Computed values

With HISS, we obtain for V_O+2H near the interface of a-SiO2 on a-InGaZnO4 (model 2) (6.6 Å from interface 1 on the amorphous InGaZnO4 side) (remark: one site in one model; the passivant doesn't stay bonded at the defect; includes a wider rearrangement of the stack; an unsure charge correction; not checked against measurements) a binding energy (positive if bound) relative to 2 free H atoms (Fermi level at the CBM of amorphous InGaZnO4) of 7.01 eV.
With HSE06, we obtain for V_O with 2 added H near the a-Al2O3/a-InGaZnO4 interface (6.4 Å from interface 1 on the amorphous InGaZnO4 side) (remark: one site in one model; the defect moves or rebonds away from this site; a lower structure may be missing; includes a wider rearrangement of the stack; not checked against measurements) a binding energy (positive if bound) relative to 2 free H atoms (charge +2 before and after) of 5.12 eV and a binding energy (positive if bound) relative to 2 free H atoms (Fermi level at the CBM of amorphous InGaZnO4) of 5.12 eV.